RPBE run on Li2AuIn (F-43m, No. 216) (remark: not checked against measurements) finished: squared Drude plasma energy = 50.0 eV²
r2SCAN+rVV10 run on SiH2(NEt2)2 adsorbed on hydroxylated anatase TiO2(001), with 4.7 terminal OH per nm², 0.39 intact molecules per nm² (remark: the real surface's reconstruction is left out; at best metastable, as a reacted form is lower in r2SCAN+rVV10) finished: deformation energy of the surface = 0.02 eV, deformation energy of the adsorbate = 0.02 eV, interaction energy of the deformed adsorbate and surface = -0.88 eV, nonlocal dispersion term of the adsorption energy = -0.55 eV
GGA-PBEsol run on H on O's site in a stack of monoclinic HfO2(010) between Pt(111) electrodes, mixed Hf/Pt site (2 Hf, 1 Pt), 1.7 Å from the electrode's outermost plane at interface 1, 9.4×10¹³ cm⁻² (remark: one site in one model) finished: number of Bader electrons that the electrode gains from the defect = 0.67, Bader charge of the H atom = -0.14 e
ωB97M-V//ωB97X-D3(BJ) run on electron-induced heterolytic cleavage In(O)H → InH⁺ + O⁻ in the gas phase (remark: not checked against measurements) finished: thermochemical threshold energy at 0 K = 9.80 eV